{"compound": "MgSiO3 in the amorphous state", "system": "reaction Si-O + NH3 → Si-NH2 + H-O of one molecule with one Si-O bond, at one 1.62 Å bond picked as typical, with the attacked Si bonded to 4 O, and the leaving O to 1 Si and 3 Mg at angles of 80°, 128° and 139° to the bond, with the molecule beside it, before it reacts", "method": "r²SCAN+rVV10", "remark": "a learned potential made the glass; other bonds change too", "d(Si–O) between the attacked and leaving atoms [Å]": 1.64, "Si–N distance (attacked atom to the molecule's N) [Å]": 2.99, "N–H distance (N from the molecule, H the transferred atom) [Å]": 1.02, "d(O_leaving–H_transferred) [Å]": 3.62}
{"compound": "SiGe (F-43m) with 6.25% of the Si atoms replaced by Ga (1.5×10²¹ cm⁻³)", "system": "chemically ordered alloy, periodic neutral impurities, r2SCAN lattice of the undoped host, spin-orbit coupling neglected", "method": "LAK on r²SCAN geometries", "remark": "the same calculation in HSE06 missed its lab check", "calculated doped-minus-undoped band gap difference using the host-like band edges [eV]": -0.099}
{"compound": "an isolated pair of neutral Ca and I atoms", "system": "lowest electronic state found, relative to the separate atoms", "method": "scalar-relativistic Hartree-Fock", "remark": "not checked against measurements", "two-body interaction energy at 2 Å separation [eV]": 4.790, "two-body interaction energy at 2.2 Å separation [eV]": 0.721, "two-body interaction energy at 2.4 Å separation [eV]": -1.386}
{"compound": "tetragonal dimolybdenum boride", "method": "optB88-vdW//rev-vdW-DF2", "remark": "not checked against measurements", "heat of formation at 298 K from harmonic phonons [eV per atom]": -0.293}
{"compound": "wolfram (W)", "space_group": "Im-3m", "system": "1/2⟨111⟩ screw dislocation with an Cl interstitial, b = 1/2⟨111⟩, line direction ⟨111⟩, defect spacing of 8.2 Å along the line", "method": "RPBE on PBEsol geometries", "remark": "the same calculation in r2SCAN missed its lab check", "dislocation binding energy Eb (Eb > 0 means attraction) [eV]": 3.79}
{"compound": "reaction cyclo[CH(SiH3)CHCHCHCH]* → (Cp)* + SiH3* on Sc/Si-terminated ScSi(010) (axes c < a < b)", "method": "rev-vdW-DF2", "remark": "not checked against measurements; the program warned about an electronic state", "reaction energy with each species adsorbed separately [eV]": -0.82}
{"compound": "gas-phase dissociative electron attachment e⁻ + Ti(OMe) → Ti⁻ + OCH3", "method": "r²SCAN-D4//ωB97X-D3(BJ)", "remark": "not checked against measurements; a ground state's spin is unsure", "thermodynamic threshold energy at 0 K [eV]": 3.70}
{"compound": "CHC/NiSi(111), Ni/Si-terminated surface", "system": "surface cell area 1.16 nm²", "method": "RPBE//rev-vdW-DF2", "remark": "not checked against measurements; the surface itself rearranges; at best metastable in rev-vdW-DF2", "ΔEf per adsorbate at 8.6 nm^-2 vs. CH4(g) and H2(g), mean [eV]": 4.16}
{"compound": "α-Al2O3", "space_group": "R-3c", "system": "Sb on Al's site, net spin 1 μB at charge -1 and 0 μB at charge -2", "method": "HISS", "remark": "such values missed their lab check", "vertical PL energy, conduction band electron captured by the defect at q = -1 [eV]": 0.24, "E_opt (vertical), electron photoionization to the conduction band from charge -2 [eV]": 3.50, "vertical emission energy for radiative capture of a hole by the defect in charge state -2 [eV]": 5.94, "E_abs for hole photoemission to the valence band from q = -1 (vertical) [eV]": 9.21}
{"compound": "removal of one iodine atom from an isolated TaI5 molecule to leave TaI4", "method": "PBE0-D3(BJ)//ωB97X-D3(BJ)", "remark": "not checked against measurements", "bond cleavage energy at 0 K [eV]": 2.02}
{"compound": "HBr adsorbed on α-cristobalite SiO2(101) with a mixed termination of 2.4 trimethylsiloxy and 2.4 OH nm⁻²", "system": "molecularly adsorbed at 0.61 per nm²", "method": "RPA+rSE@PBEsol//r²SCAN+rVV10", "remark": "not checked against measurements; one of several forms of this termination", "ΔE_ads (negative means binding) [eV]": -0.38}
{"compound": "hydroxylated monoclinic ZrO2(-111), with 2.3 terminal OH, 2.3 bridging OH and 2.3 H2O per nm²", "system": "reaction O-H* + GaMe3 → O-GaMe2* + CH4 (first ligand exchange), 1.33 nm² cell", "method": "r²SCAN+rVV10", "remark": "other bonds change too", "zero-point vibrational contribution to the activation energy out of the adsorbed precursor state [eV]": -0.10, "zero-point correction to E_ads before reaction [eV]": 0.05}
{"compound": "gallium(III) arsenide (GaAs)", "system": "N_As–v_As complex, lowest formation energy configuration for each q", "method": "HSE06", "remark": "a charge isn't stable at this strain", "charge transition level ε(+3/+1) relative to the VBM at -2% biaxial strain in the (001) plane, most favorable defect orientation [eV]": -0.179, "ε(+3/+1) − E_VBM for the lowest-energy orientation under [110] uniaxial stress at -1% strain [eV]": -0.019}
{"compound": "amorphous SiO2 between Pt(111) electrodes", "system": "Pt atom (bonded to 1 O at 2.17 Å and 8 Pt at 2.63 to 2.93 Å; in the electrode's outer plane) in a stack", "method": "r²SCAN", "remark": "one small model of the interface; the stack has a lower, rebuilt form", "q_Bader(Pt) in the ground state [e]": 0.14}
{"compound": "ZnInGaO4", "space_group": "R3m", "system": "Si on Zn's site, ordered model, charge +2", "method": "r²SCAN", "Si off-centering distance d_off [Å]": 0.11}
{"compound": "Al7BN8", "space_group": "Cm", "system": "Ti_Al, atomically ordered alloy, substitution at the 4b Wyckoff site, 4 neighbouring N atoms, average site–N distance 1.90 Å", "method": "DD-RSH-CAM", "remark": "less sure for a partly filled d or f shell; the carriers may be the host's own; a charge may not be stable; this method missed its lab check", "(−/2−) thermodynamic transition level above the valence band edge [eV]": 5.27, "(−/2−) thermodynamic transition level below the conduction band edge [eV]": 0.64}
{"compound": "one Y atom on suspended graphene with a H-saturated double vacancy, each of its 4 edge atoms bearing one H", "method": "rev-vdW-DF2 on r²SCAN+rVV10 geometries", "remark": "not checked against measurements", "energy barrier for passing through the monolayer from the landing site [eV]": 1.66, "cross-layer diffusion barrier from the global-minimum site [eV]": 1.97}
{"compound": "0.25 ML O(fcc)/Ir(111)-(2×2)", "system": "N atom (bonded to N) of intact adsorbed N2, adsorption density 0.98 nm⁻²", "method": "RPBE ΔSCF on r²SCAN+rVV10 geometries", "N 1s BE (vs. EF, one-point calibration to experiment) [eV]": 398.84}
{"compound": "the reaction HF* → F* + H* on Si-terminated TaSi2(10-12)", "method": "RPBE//rev-vdW-DF2", "forward activation barrier from the adsorbed reactant [eV]": 0.40, "TS energy vs. gas-phase reactant [eV]": 0.33}
{"compound": "non-crystalline In–Ga–Zn oxide with [In]:[Ga]:[Zn] = 1:1:4", "system": "O atom (neighbours Zn at 1.94 Å (which has 4 O), Zn at 1.94 Å (4 O), Zn at 1.94 Å (4 O), Zn at 2.27 Å (5 O)), defect-free quenched configuration #3, spectral broadening 1 eV, measured ZnO peak used as the energy calibration standard", "method": "r²SCAN with a full core hole", "remark": "not checked against measurements; a learned potential made the glass", "O K-edge absorption intensity at the top of peak 1 of 2 (as a cross section) [Mb]": 0.78, "cross section at the 2nd of 2 maxima in the O K-edge NEXAFS [Mb]": 0.90}
{"compound": "tetragonal perovskite barium titanium oxide", "system": "Fe_Ti", "method": "DD-RSH-CAM", "remark": "the perfect host is probably unstable at 0 K", "nearest-neighbor Fe-O distance (charge state +2) [Å]": 1.89, "Fe displacement from the ideal lattice site, charge state +2 [Å]": 0.33, "nearest-neighbor Fe-O distance (charge state +1) [Å]": 1.96, "Fe displacement from the ideal lattice site, charge state +1 [Å]": 0.29, "nearest-neighbor Fe-O distance (charge state 0) [Å]": 1.95, "Fe displacement from the ideal lattice site, charge state 0 [Å]": 0.13}
{"compound": "non-crystalline In–Ga–Zn oxide with [In]:[Ga]:[Zn] = 2:2:1", "system": "Ga atom (bonded to 5 O at 1.89 to 2.00 Å), pristine, quenched model 2", "method": "LAK on r²SCAN geometries", "remark": "such values missed their lab check; a learned potential made the glass", "C_Q (e²qQ/h) of ⁷¹Ga [MHz]": 8.3}
{"compound": "adsorbed SiH4 on bare Rh(111)", "system": "coverage 1.01 per nm², reacted: split into SiH (on Rh) and 3 × H (on Rh), 3 Si-H bonds opened", "method": "RPBE", "remark": "the same calculation in r2SCAN+rVV10 missed its lab check", "ΔE_ads, reactive, from the gas phase (exothermic < 0) [eV]": -2.68}
{"compound": "O_i in a stack of amorphous Al2O3 between Mo(110) electrodes at 6.2 excess O per square nanometre", "system": "separation of 1.4 Å from the electrode's top atomic plane facing interface 1, areal concentration 8.9×10¹³ cm⁻²", "method": "PBEsol", "remark": "one site in one model; the defect moves or rebonds away from this site; not checked against measurements", "formation energy with the electron reservoir at the electrode Fermi level and O2 molecules as the atomic reservoir [eV]": -4.71}
{"compound": "amorphous In-Ga-O with In:Ga = 1:5", "system": "Ga atom (bonded to 4 O; 3.86 Å from the defect) at an O vacancy holding two H (charge +2; as one H on metal and a hydroxyl; the missing O was bonded to 1 In and 3 Ga; nearest metals Ga at 1.9 Å, Ga at 2.2 Å, Ga at 2.3 Å, In at 2.5 Å and Ga at 3.6 Å)", "method": "r²SCAN", "remark": "such values missed their lab check; a learned potential made the glass", "C_Q (e²qQ/h) of ⁷¹Ga [MHz]": 28.5, "quadrupolar asymmetry": 0.17}
{"compound": "additional H adatom on Mo(321) already carrying 10.8 H atoms/nm²", "system": "surface cell area 1.67 nm²", "method": "r²SCAN+rVV10//rev-vdW-DF2", "remark": "the same calculation in rev-vdW-DF2 missed its lab check on clean surfaces; the clean surface's cell may differ in width", "adsorption energy difference from the bare surface (positive if weaker) [eV]": 0.40}
{"compound": "dipalladium silicide (Pd2Si)", "space_group": "P-62m", "method": "PBEsol on rescaled r²SCAN geometries", "enthalpy of formation [eV per atom]": -0.76, "measured": "formation enthalpy = -0.828 eV/atom (298 K)"}
{"compound": "gaseous ZrCl(OH)", "system": "name: chloro(hydroxo)zirconium", "method": "B2GP-PLYP-D3(BJ)//ωB97X-D3(BJ)", "remark": "the singlet is spin-contaminated, so the true gap may differ much; a ground state's spin is unsure", "triplet-to-singlet electronic energy change [eV]": 0.12}
{"compound": "sinoite (disilicon dinitride oxide)", "system": "Zn_Si, total magnetization (μB): 2 for q = 0, 1 for q = -1, metastable minimum for q = -1", "method": "DD-r²SCAN", "remark": "such values missed their lab check", "0 K emission peak width (FWHM) for capture of a CBM electron by the 0 charge state [eV]": 0.66, "PL FWHM (0 K, hole capture, initial charge -1) [eV]": 0.61}
{"compound": "S substituting for Al at the Σ11 (113)[1-10] symmetric tilt grain boundary in L12 Al3Sc", "system": "with 0.9 solute atoms per square nanometre", "method": "LAK + Landauer transport", "remark": "the same calculation in r2SCAN missed its lab check on pure metals' clean boundaries; may not be converged", "segregation-induced change in GB specific resistance [fΩ m²]": 0.070, "Sharvin-corrected specific resistance [fΩ m²]": 1.84, "average probability of electron reflection [%]": 51.3, "ballistic Landauer conductance per unit area [×10¹⁵ S/m²]": 0.2782}
{"compound": "gas-phase dissociative electron attachment e⁻ + P(OEt)2 → P(OEt)⁻ + OEt", "method": "CCSD(T)//ωB97X-D3(BJ)", "remark": "not checked against measurements; a structure keeps a stray imaginary mode", "thermodynamic threshold energy at 0 K [eV]": 2.93}
{"compound": "tetragonal (P42/nmc) HfO2 with Gd on 6.25% of the cation sites and compensating vacancies on 1.56% of the O sites", "system": "stress-free, one quasi-random Hf30Gd2O63 cell", "method": "r²SCAN", "remark": "not checked against measurements; the tetragonal cell is distorted, and is tetragonal only on average; the cell is held, and may deform if free", "average high-frequency dielectric constant ε∞": 4.66}